Computed values

| Compound | Space group | System | Method | Remark | Result |
|---|---|---|---|---|---|
| Mg2Zn2TeSe3 | Fmm2, #42 | -0.75% biaxial strain in the (001) plane | PBE+D3(BJ) | - | harmonic average of the effective mass of holes over crystal directions 0.367 mₑ |
| BaPbTi2O6 | I4mm, #107 | - | LDA | - | harmonic average of the effective mass of holes over crystal directions 0.864 mₑ |
| Cd4ZnSe5 | I-4m2 | +0.8% uniaxial strain along [001] | mBJ | - | harmonic average of the effective mass of holes over crystal directions 0.403 mₑ |
| thortveitite-type magnesium diarsenate | - | - | GGA-PBEsol | - | harmonic average of the effective mass of holes over crystal directions 1.323 mₑ |
| tetragonal Ruddlesden-Popper Sr3Hf2O7 | - | at 6 GPa | r²SCAN | - | harmonic average of the effective mass of holes over crystal directions 1.367 mₑ |
| InAlSb2 | P3m1 | - | LDA | - | harmonic average of the effective mass of holes over crystal directions 0.100 mₑ |
| orthorhombic zinc germanium dinitride | - | +2.4% biaxial strain in the (010) plane | GLLB-SC | - | harmonic average of the effective mass of holes over crystal directions 0.465 mₑ |
| Bi2InGaO6 | P-6m2, #187 | at 3 GPa | GGA-PBE | - | harmonic average of the effective mass of holes over crystal directions 1.333 mₑ |
| WMoSe2Te2 | P3m1 | +2.25% shear strain between [11-20] and [0001] | GLLB-SC | - | harmonic average of the effective mass of holes over crystal directions 1.067 mₑ |
| Cu2GaAlO4 | P-3m1, #164 | - | revTPSS | doubtful | harmonic average of the effective mass of holes over crystal directions 4.013 mₑ |
| In4YSc3N8 | P3m1, #156 | -1% biaxial strain in the (11-20) plane | GGA-PBEsol | - | harmonic average of the effective mass of holes over crystal directions 3.758 mₑ; elastic strain energy 1.515 meV/atom; average in-plane stress (tensile positive) -1.467 GPa |
| W4S5Se3 | Cm, #8 | +1% uniaxial strain along [001] | GFN1-xTB (tight binding) | doubtful | harmonic average of the effective mass of holes over crystal directions 1.261 mₑ |
| Rb5CuSe3 | P-62m, #189 | +3% biaxial strain in the (11-20) plane | GGA-PBE | doubtful: the gap is so narrow that the bands may be inverted | harmonic average of the effective mass of holes over crystal directions 2.868 mₑ |
| SnGeSeTe | Pm, #6 | +1.8% shear strain between [100] and [010] | r2SCAN+rVV10 | - | harmonic average of the effective mass of holes over crystal directions 0.404 mₑ; elastic strain energy 1.002 meV/atom; tangential stress 0.637 GPa |
| CrO3 | Ama2 | - | r2SCAN+rVV10 | doubtful | harmonic average of the effective mass of holes over crystal directions 2.269 mₑ |
| Rb2PdBr4 (rubidium tetrabromopalladate(II)) | P4/mmm, #123 | - | GGA-PBEsol | doubtful | harmonic average of the effective mass of holes over crystal directions 3.418 mₑ |